Calculations on SrPdGa₃ (No. 107) with r2SCAN meta-GGA yield a plasma frequency of 5.78 eV, a root-mean-square Fermi velocity of 8.32 ×10⁵ m/s, a ρλ of 12.6 ×10⁻¹⁶ Ω m², a minimum unscreened plasma frequency of 5.23 eV, a plasma frequency along the direction where it is highest of 6.04 eV and a ρλ along the most favorable axis of 11.3 ×10⁻¹⁶ Ω m².